Within HISS, the Va_Ga–F_O center in beta-gallia (4 O around the Ga site (mean 1.84 Å) and 3 Ga around the O site (mean 1.91 Å), M = 1 μ_B for charge -1, 0 μ_B for charge -2, charge -1 in its metastable form) (remark: such values missed their lab check) is found to have an emission width at 0 K (electron capture at charge -1) of 0.62 eV. The Va_O–Ga_Hf center in HfZrO4 (HZO) (Pc) (O site, 2 Hf + 1 Zr neighbours at a mean 2.11 Å, net moment 1 μB at charge -2 and 0 μB at charge -3) was studied in DFT (r2SCAN) (remark: it has rearranged away from the named sites; the host also self-traps holes; such values missed their lab check), where its emission width at 0 K (hole capture at charge -3) equals 0.44 eV.